Simulation summary

r²SCAN gives an O vacancy with 2 N in place of 2 O beside it near the interface of orthorhombic Hf0.5Zr0.5O2(100) on amorphous SiO2 (0.3 Å deep in the o-phase Hf0.5Zr0.5O2, relative to interface 1) (remark: one site in one model; a metastable level in HSE06; a nearby site is lower; a lower state of another sort isn't counted; includes a wider rearrangement of the stack; the same calculation in HSE06 missed its lab check) a defect charge transition energy (+4/+3) above the valence band edge of orthorhombic Hf0.5Zr0.5O2 of 0.06 eV.